Computed values

PtNi2Ti (#123), +3% biaxial strain parallel to (001) | HSE06 (remark: doubtful: the average over energy may be far from the value at the Fermi level itself, and can even change the other way) | DOS within ~0.2 eV of E_F: 0.259 states/eV per atom
Ag6CaGe2 (#123), ε_biax = +2% in the (001) plane, all other strains zero | rev-vdW-DF2 | DOS within ~0.2 eV of E_F: 0.291 states/eV per atom
PtCo4Ni3 (Pmm2), -1% biaxial strain in the (010) plane | PBEsol | DOS within ~0.2 eV of E_F: 1.093 states/eV per atom | spin polarization near E_F: -68.33 % | highest spin magnetic moment among all atomic sites: 1.762 Bohr magnetons | E(ε) − E(0): 2.121 meV per atom | direction-averaged in-plane stress σ_ip (positive for tension): -3.333 GPa
InPd3Ag3Sb (#44), -2.4% biaxial strain parallel to (010) | r2SCAN+SOC | DOS within ~0.2 eV of E_F: 0.369 states/eV per atom